Computed values

LaMoF₆ [C2/m] was studied in r²SCAN+U, where its DOS effective mass m_d* of the conduction band equals 42 m_0, its effective density of states in the conduction band at 300 K equals 6.7e+21 cm⁻³, its ΔE to next CB (same spin) equals 0.00 eV, its E_CBM(opposite spin) − E_CBM equals 0.00 eV, its hole effective mass m_h* equals 6.2 m_0 and its DOS effective mass m*_DOS (holes) equals 5.5 m_0.